Simulation summary

When Cs3TaS2Se2 (Fmm2) (-2% biaxial strain in the (001) plane) is calculated with MACE-MPA-0 (machine-learned potential), the cell volume per atom is 39 Å³/atom.
When ScGe2GaSeS4 (Cm, #8) is calculated with PBEsol, the theoretical density is 4.262 g/cm³, the mean distance to the closest neighbouring atom is 2.470 angstrom, the a is 11.69 angstrom, the b is 5.293 angstrom, the unit-cell parameter c is 8.248 angstrom and the β (conventional cell) is 134.5 °.